Simulation summary

adsorbed CH$_{2}$N on the silicon-terminated (210) surface of TiSi (indexed with b < c < a)
functional: optB88-vdW//rev-vdW-DF2
remark: the same calculation in rev-vdW-DF2 missed its lab check
formation energy (against CH4(g), NH3(g) and H2(g)): 0.57 eV

Sc-for-Ga and O-for-N co-substitution pair at the (21-30) 180° domain wall of wurtzite-structure GaN, IDB* model, kink interval 2½ cells, step mechanism: kink motion, charge: +1, sites: (0.333, 0.667, 0) and (-0.333, 0.333, 0) in nonpolar parent cell coordinates, wall area per defect: 87 Å²
functional: HSE06 on r2SCAN+rVV10 geometries
remark: not checked against measurements
barrier for the same area of wall without the defect: 1.137 eV

O vacancy plus added NH near the interface between amorphous Al$_{2}$O$_{3}$ and the amorphous InGa$_{3}$Zn$_{2}$O$_{8}$ beneath it, 0.3 Å into the a-InGa$_{3}$Zn$_{2}$O$_{8}$ from interface 1
functional: DFT-r2SCAN
remark: one site in one model; this method missed its lab check
N-H bond length (charge state 0): 1.021 Å
harmonic N-H stretch wavenumber (charge state 0): 3431 cm-1
anharmonic N-H stretch wavenumber (charge state 0): 3284 cm-1
harmonic N-D stretch wavenumber (charge state 0): 2507 cm-1
anharmonic N-D stretch wavenumber (charge state 0): 2428 cm-1

OH-terminated a-WO$_{3}$ (4.1 OH/nm²) as a model for tungsten native oxide, inhibitor layer of 3-hexyne (bound by hexyne + H* → C6H11*), 1.46 nm² supercell, coverage of 0.7 molecules/nm²
functional: r2SCAN+rVV10
remark: one patch of a glass that a learned potential made
highest occupied level of the slab (relative to vacuum): -6.11 eV
lowest unoccupied level of the slab (relative to vacuum): -5.10 eV